Computed values

| crystal | space group | functional | result |
|---|---|---|---|
| orthorhombic strontium chlorate (Sr(ClO3)2) | Fdd2 | r2SCAN shifted to the HSE06 gap | refractive index for 589 nm light polarised parallel to the a-axis 1.70; refractive index along the b axis at 589 nm 1.71; n (E ∥ c, λ = 589 nm) 1.63 |
| orthorhombic CaCuP2 | Cmcm | DFT-r2SCAN | wavelength of the dip in reflectivity 460 nm; R at the reflectance dip 37 % |
| monoclinic RbCrP2Se3S4 | C2 | r2SCAN+rVV10 | electron effective mass 6.80 mₑ |
| orthorhombic chromium arsenate (CrAsO4) | Cmmm | r2SCAN+U | 44 component of the elastic stiffness tensor in Voigt notation 105 GPa; 55 component of the elastic stiffness tensor in Voigt notation 228 GPa; 66 component of the elastic stiffness tensor in Voigt notation 56.0 GPa |